We ran DFT (r2SCAN) on YAl<sub>3</sub>N<sub>4</sub> (Pm-3m) (remark: doubtful: the cell and its end members may not have kept one structure) and found that its enthalpy of mixing ΔH<sub>mix</sub> from the Fm-3m end members YN and AlN is 514.4 meV/atom.
We ran SOGGA on the (100) facet of La<sub>4</sub>CoBi<sub>2</sub> (I4/mmm) (5.0 Å thick layer) and found that its theoretical band gap is 0.0 eV.
We ran r2SCAN+SOC on the (11-20) facet of hafnium indium carbide (R3m) (4.9 Å thick layer) and found that its mean density of states in a window of roughly ±0.2 eV centred on E<sub>F</sub> is 0.760 states/eV per atom.
When the (001) facet of Ca<sub>2</sub>Pd<sub>2</sub>Au<sub>3</sub> (C2/m) (12.8 Å thick layer) is calculated with DFT (r2SCAN), the nearest-neighbor distance averaged over all atoms is 2.753 angstrom, the geometric slab thickness excluding atomic radii is 12.05 angstrom and the shortest nearest-neighbor distance is 2.703 angstrom.
When Al substituting for Sc (4-fold site) in Sc5AgSe8 (I-4m2) (1 in 10) is calculated with PET-OMAD-S+D3(BJ) (machine-learned potential), the substitution energy is 1.6 eV.
We ran r2SCAN+D3(BJ) on the (11-20) facet of Ti<sub>6</sub>NO<sub>2</sub> (P-31m) (10.2 Å thick layer) and found that its surface energy γ is 3.2 J/m2.
When Sb<sub>Si</sub> in Co<sub>2</sub>ZnSi (Fm-3m) (on 1 of 8 sublattice sites) is calculated with DFT (r2SCAN), the mean density of states in a window of roughly ±0.4 eV centred on E<sub>F</sub> is 0.464 states/eV per atom, the spin polarisation in the vicinity of the Fermi level is 22.42 %, the net magnetic moment of the simulation cell (spin only) is 7.159 Bohr magnetons and the largest atomic spin magnetic moment is 0.709 Bohr magnetons.
When N<sub>S</sub> (site 5 of 5) in Cd<sub>8</sub>S<sub>5</sub>Te<sub>3</sub> (Cm) (on 1 of 10 sublattice sites) is calculated with DFT (PBEsol), the substitution energy is 3.3 eV.
When InAl4As2Sb3 (Cm) is calculated with MS2 (remark: doubtful: it includes the strain energy of another functional's geometry), the enthalpy of formation is -0.3 eV/atom.
When the (001) facet of Ta<sub>3</sub>WMo<sub>8</sub> (Immm) (4.8 Å thick layer) is calculated with BLYP, the work function φ is 3.2 eV.
We ran DFT (r2SCAN) on Au<sub>Mg</sub> in Mg<sub>2</sub>AgInSe<sub>4</sub> (I-42m) (10% Au doping) and found that its a is 6.104 angstrom, its c-axis lattice parameter is 11.64 angstrom, its mean dopant–neighbour distance over the 4 closest atoms is 2.590 angstrom and its relative change in volume per atom is -0.156 %.
We ran MACE-MPA-0 (machine-learned potential) on Ga<sub>5</sub>PAs<sub>2</sub>Sb<sub>2</sub> (Cm) (remark: without LO-TO splitting) and found that its highest Γ-point phonon frequency is 331 cm^-1.
When La3Ga3Al (P-1) is calculated with MS0, the mean density of states in a window of roughly ±0.4 eV centred on E<sub>F</sub> is 0.664 states/eV per atom.
When the (110) facet of TiRhCoZn (F-43m) (4.2 Å thick layer) is calculated with PET-OMat-S (machine-learned potential), the surface energy γ is 1.9 J/m2.
When the (11-20) surface of Ba2AuO2I (R-3m) (4.3 Å film) is calculated with DFT (r2SCAN), the electron affinity is 1.0 eV.
When Ba<sub>Na</sub> in NaLaOsH<sub>6</sub> (F-43m) (on 1 of 8 sublattice sites) is calculated with MS-PBEl (remark: doubtful: the moment doesn't fit the electron count, so bands are partly filled on this k-mesh), the theoretical largest gap near E<sub>F</sub> is 2.542 eV and the theoretical HOMO-LUMO gap is 0.000 eV.